Computed values

non-crystalline Ga-Zn oxide of metal composition Ga:Zn = 1:1, Zn atom (neighbours O at 1.88, 1.93, 2.01 and 2.25 Å; nearest metal Ga at 2.84 Å; 2.48 Å from the defect) at interstitial H (charge +1; as a hydroxyl; nearest metals Ga at 2.3 Å, Zn at 2.4 Å, Zn at 2.5 Å, Ga at 2.7 Å and Ga at 2.8 Å) by r²SCAN (remark: such values missed their lab check; a learned potential made the glass) → ⁶⁷Zn quadrupole coupling C_Q (eQV_zz/h) -37.2 MHz, asymmetry parameter of the nuclear quadrupole interaction 0.71
non-crystalline Ga-Zn oxide of metal composition Ga:Zn = 1:5, Zn atom (bonded to 4 O; 3.03 Å from the defect) at interstitial H (charge -1; as H on metal; nearest metals Zn at 1.7 Å, Ga at 1.8 Å, Zn at 2.2 Å, Zn at 3.0 Å and Zn at 3.1 Å) by LAK on r2SCAN geometries (remark: such values missed their lab check; a learned potential made the glass; usually not the lowest form at this charge) → ⁶⁷Zn quadrupole coupling C_Q (eQV_zz/h) 14.6 MHz
In-Ga-Zn oxide (amorphous, 1:3:6 metal atomic ratio), Zn atom (bonded to 4 O; 3.81 Å from the defect) at interstitial H (charge -1; as a hydroxyl; nearest metals Zn at 2.4 Å, Ga at 2.4 Å, Ga at 2.6 Å, Ga at 2.8 Å and Zn at 3.1 Å) by HSE06 on r2SCAN geometries (remark: such values missed their lab check; a learned potential made the glass; metals trap two of the electrons, and in HSE06 such forms are almost never as stable as charge +1) → ⁶⁷Zn quadrupole coupling C_Q (eQV_zz/h) 21.0 MHz
non-crystalline In-Zn oxide of metal composition In:Zn = 1:5, Zn atom (bonded to 3 O; to 4 O without the defect; 2.25 Å from the defect) at an O vacancy (charge +2; the missing O was bonded to 4 Zn; nearest metals Zn at 2.0 Å, Zn at 2.1 Å, Zn at 2.3 Å, Zn at 2.5 Å and Zn at 3.3 Å) by LAK on r2SCAN geometries (remark: such values missed their lab check; a learned potential made the glass; includes a lasting rearrangement of the glass) → ⁶⁷Zn quadrupole coupling C_Q (eQV_zz/h) 49.6 MHz
non-crystalline In-Zn oxide of metal composition In:Zn = 1:2, Zn atom (neighbours O at 1.94, 1.96 and 2.03 Å; H at 1.66 Å; nearest metal Zn at 2.95 Å; 1.66 Å from the defect) at an O vacancy holding one H (charge +1; as H on metal; the missing O was bonded to 4 Zn; nearest metals Zn at 1.8 Å, Zn at 1.8 Å, Zn at 2.0 Å, Zn at 2.4 Å and Zn at 3.1 Å) by LAK on r2SCAN geometries (remark: such values missed their lab check; a learned potential made the glass) → ⁶⁷Zn quadrupole coupling C_Q (eQV_zz/h) -13.5 MHz, asymmetry parameter of the nuclear quadrupole interaction 0.79
amorphous Ga-Zn oxide (Ga:Zn = 1:2), Zn atom (bonded to 4 O; 3.40 Å from the defect) at interstitial H (charge -1; as a hydroxyl; nearest metals Zn at 2.2 Å, Zn at 2.4 Å, Zn at 2.4 Å, Zn at 2.4 Å and Zn at 2.7 Å) by HSE06 on r2SCAN geometries (remark: such values missed their lab check; a learned potential made the glass; metals trap two of the electrons, and in HSE06 such forms are almost never as stable as charge +1; includes a lasting rearrangement of the glass) → ⁶⁷Zn quadrupole coupling C_Q (eQV_zz/h) -13.7 MHz
non-crystalline Ga-Zn oxide of metal composition Ga:Zn = 2:1, Zn atom (bonded to 4 O at 1.90 to 1.97 Å), defect-free quenched configuration #8 by r2SCAN with semicore states (remark: such values missed their lab check; a learned potential made the glass) → ⁶⁷Zn quadrupole coupling C_Q (eQV_zz/h) 19.5 MHz
non-crystalline In-Zn oxide of metal composition In:Zn = 1:3, Zn atom (bonded to 4 O at 1.97 to 2.03 Å), defect-free quenched configuration #6 by r2SCAN with semicore states (remark: such values missed their lab check; a learned potential made the glass) → ⁶⁷Zn quadrupole coupling C_Q (eQV_zz/h) 16.6 MHz
In-Ga-Zn oxide (amorphous, 2:1:3 metal atomic ratio), Zn atom (bonded to 4 O and 1 H; to 5 O without the defect; 1.99 Å from the defect) at an O vacancy holding two H (charge 0; as two H on metals; the missing O was bonded to 3 In and 1 Zn; nearest metals In at 2.0 Å, Zn at 2.3 Å, In at 2.5 Å, In at 2.5 Å and Zn at 2.6 Å) by r²SCAN (remark: such values missed their lab check; a learned potential made the glass) → ⁶⁷Zn quadrupole coupling C_Q (eQV_zz/h) -15.3 MHz, asymmetry parameter of the nuclear quadrupole interaction 0.19
In-Ga-Zn oxide (amorphous, 1:1:2 metal atomic ratio), Zn atom (bonded to 4 O; 3.07 Å from the defect) at an O vacancy holding one H (charge -1; as H on metal; the missing O was bonded to 1 In, 1 Ga and 1 Zn; nearest metals Ga at 1.7 Å, In at 2.2 Å, Zn at 2.4 Å, Zn at 3.1 Å and Zn at 3.2 Å) by HSE06 on r2SCAN geometries (remark: such values missed their lab check; a learned potential made the glass; it may ionize in a larger cell; metals trap two of the electrons, and in HSE06 such forms are almost never as stable as charge +1) → ⁶⁷Zn quadrupole coupling C_Q (eQV_zz/h) -29.7 MHz
In-Ga-Zn oxide (amorphous, 1:1:4 metal atomic ratio), Zn atom (bonded to 4 O; 2.61 Å from the defect) at an O vacancy (charge +2; the missing O was bonded to 1 In and 2 Zn; nearest metals Zn at 1.9 Å, Zn at 2.2 Å, Zn at 2.6 Å, In at 3.0 Å and In at 3.4 Å) by HSE06 on r2SCAN geometries (remark: such values missed their lab check; a learned potential made the glass) → ⁶⁷Zn quadrupole coupling C_Q (eQV_zz/h) -14.2 MHz
amorphous In-Ga-Zn oxide (In:Ga:Zn = 2:3:1), Zn atom (bonded to 5 O at 1.92 to 2.39 Å), defect-free, quenched sample 4 by LAK on r2SCAN geometries (remark: such values missed their lab check; a learned potential made the glass) → ⁶⁷Zn quadrupole coupling C_Q (eQV_zz/h) 21.7 MHz